DFT results

## initially bare Si(100), with buckled dimers (p(2×2)), after adsorbing 5.1 Br per nm², removal of one surface atom as SiBr(g), 1.18 nm² cell
r2SCAN+rVV10 results
remark: not checked against measurements; an upper bound
E_rem, lowest value among the sites found, any ligands sourced from the surface: 6.09 eV

## initially bare Cu(111), after adsorbing 18.2 H per nm², removal of one surface atom as Cu(g), 0.66 nm² cell
RPBE//r2SCAN+rVV10 results
remark: not checked against measurements; an upper bound
E_rem, lowest value among the sites found, any ligands sourced from the surface: 3.87 eV